Calculated properties

We ran r2SCAN on AgGa₂MgZn (space group Cmcm) and found that its states at the Fermi level per eV per atom of its element (Ag 4d) is 0.055, its states at the Fermi level per eV per atom of its element (Zn 3d) is 0.009, its states at the Fermi level per eV per atom of its element (Ga 4s) is 0.089 and its states at the Fermi level per eV per atom of its element (Ga 4p) is 0.33.